HgMg$_3$Se$_4$ (space group P$\bar{4}$3m) by DFT-r2SCAN → electronic permittivity by r2SCAN 5.33